First-principles data

formula, space group, case, method, remark, result
Er2Ge2O7, P41212, Er vacancy, r2SCAN with HSE06 band edges, 4f levels left out, (2-/3-) level relative to the valence band maximum 2.89 eV; (2-/3-) level's depth below the conduction band minimum 2.88 eV
high-temperature clinoenstatite (MgSiO3), -, "(110) facet, terminated by O over Mg", r2SCAN meta-GGA, -, position of filled surface states above the valence band edge 0.68 eV; mean tensile surface stress (τ11 + τ22)/2 1.3 N/m
ordered ZnSe0.25S0.75, "R3m, no. 160", "S(Zn), 3a site, fractional coordinates 0, 0, 0.5, growth limit where the defect forms most readily", r2SCAN with HSE06 band edges, further charges may be stable, formation energy in the +2 charge state with the Fermi level at the valence band maximum 2.87 eV; formation energy in the +1 charge state with the Fermi level at the valence band maximum 2.52 eV; formation energy in the 0 charge state with the Fermi level at the valence band maximum 2.85 eV; formation energy in the -1 charge state with the Fermi level at the valence band maximum 4.31 eV; formation energy in the -2 charge state with the Fermi level at the valence band maximum 5.97 eV
metavariscite (AlPO4·2H2O), -, "(010) facet, terminated by H over O and OH", r2SCAN meta-GGA, -, position of filled surface states above the valence band edge 0.22 eV; mean tensile surface stress (τ11 + τ22)/2 -0.6 N/m
breyite (CaSiO3), "P-1, no. 2", "Cl(O), crystallographic site 2i, (x, y, z) = (0.41, 0.38, 0.41)", r2SCAN with HSE06 band edges, -, (+/-) level relative to the valence band maximum 4.70 eV; (+/-) level's depth below the conduction band minimum 1.89 eV
K2NdP2S7(001) surface, "P21/c, no. 14", "terminated by S over S and K, from the bulk band edges", r2SCAN+rVV10, 4f levels left out, ionization potential 6.2 eV
SrSiS3(11-1) surface, "C2/m, no. 12", terminated by S over S and SiS, r2SCAN meta-GGA, -, "shift of the outer S atoms toward the vacuum, relative to the slab midplane -0.04 Å"
α-CaF2, -, V(F)–V(Ca) complex, HSE06 hybrid DFT, the host may rearrange around v_Ca–v_F(+1); the host may rearrange around v_Ca(0), "pair binding energy (V(Ca)[0] + V(F)[+] ⇌ (V(Ca)-V(F))[+], positive = bound) 0.61 eV"
NbWSeS3(001) surface, "Pm, no. 6", "terminated by Se over S and, on the other side, terminated by S over S and NbW", r2SCAN+rVV10, -, mean specific surface energy 0.21 J/m^2; cleavage energy 25.9 meV/Å²; mean direction-averaged surface stress (tensile positive) -0.1 N/m
monoclinic HfO2, "P21/c, no. 14", H(i)–C(O) complex, r2SCAN meta-GGA, -, "pair binding energy (C(O)[2+] + H(i)[+] ⇌ (C(O)-H(i))[3+], positive = bound) 0.93 eV; pair binding energy (C(O)[0] + H(i)[+] ⇌ (C(O)-H(i))[+], positive = bound) 1.79 eV; pair binding energy (C(O)[2-] + H(i)[+] ⇌ (C(O)-H(i))[-], positive = bound) 1.90 eV; pair binding energy (C(O)[2-] + H(i)[-] ⇌ (C(O)-H(i))[3-], positive = bound) -0.18 eV"
NdSeF(101) surface, "P4/nmm, no. 129", "terminated by Se over F, from the bulk band edges", HSE06 hybrid DFT, 4f levels left out, ionization potential 6.2 eV
Zn3(AsO4)2, "P21/c, no. 14", As(i), HSE06 hybrid DFT, further charges may be stable, (3+/+) level relative to the valence band maximum 3.11 eV; (3+/+) level's depth below the conduction band minimum 1.27 eV; (+/0) level relative to the valence band maximum 4.33 eV; (+/0) level's depth below the conduction band minimum 0.05 eV
monoclinic ZrO2, "P21/c, no. 14", W(i), HSE06 hybrid DFT, further charges may be stable, (6+/5+) level relative to the valence band maximum 1.02 eV; (6+/5+) level's depth below the conduction band minimum 4.23 eV; (5+/4+) level relative to the valence band maximum 2.03 eV; (5+/4+) level's depth below the conduction band minimum 3.23 eV; (4+/3+) level relative to the valence band maximum 2.52 eV; (4+/3+) level's depth below the conduction band minimum 2.74 eV
InxAl1−xP (x = 0.108), "F-43m, no. 216", randomly mixed alloy, HSE06 hybrid DFT, -, theoretical energy gap 2.3 eV
KCaF3, Pnma, Y on Ca's site, r2SCAN with HSE06 band edges, further charges may be stable, number of unpaired electrons per defect of charge +1 0.00; number of unpaired electrons per defect of charge 0 1
NaNbS2(10-14) surface, "P63/mmc, no. 194", terminated by S over S and Na2Nb2, r2SCAN meta-GGA, -, "shift of the outer S atoms toward the vacuum, relative to the slab midplane 0.11 Å"